Simulation summary

| Compound | System | Method | Remark | Lower limit of log10 of the uptake rate on Mo(110) over that on fluorinated HfO2 (400 °C) | Lower limit of log10 of the uptake rate on Mo(110) over that on fluorinated HfO2 (550 °C) | Upper limit of log10 of the uptake rate on Mo(110) over that on fluorinated HfO2 (400 °C) | Upper limit of log10 of the uptake rate on Mo(110) over that on fluorinated HfO2 (550 °C) |
|---|---|---|---|---|---|---|---|
| bare Mo(110) vs. amorphous HfO2 with 6.7 F per nm² | initial uptake of MoOCl4 with no inhibitor, precursor supplied at 10 Pa | transition-state theory on optB88-vdW//r²SCAN+rVV10 (no better than guessing on published processes) | r2SCAN+rVV10 missed its lab check on sticking probabilities; first steps on ideal surfaces, not a film's selectivity; one patch of a glass that a learned potential made; the limits are for a further step that takes 1 s or no time; the slab has a lower form; this approach missed its lab check on selectivity; uptake on Mo(110) may be too high; uptake on fluorinated HfO2 may be too low | 1.1 | 1.7 | 4.2 | 6.4 |